First-principles data

According to LC-ωPBE-D3(BJ)/SMD//B3LYP-D4 with no outer waters and a literature proton hydration energy, the aqueous half-reaction [As(C2O4)(OH)4]⁻ + 2 e⁻ ⇌ [AsO2(C2O4)]³⁻ + 2 H2O (ligand, in any protonation state: oxalate) (remark: the same calculation in ωB97M-V/SMD missed its lab check; the method's mean absolute error on like measurements is 0.44 V) has an E°_red (vs. SHE) of -0.59 V.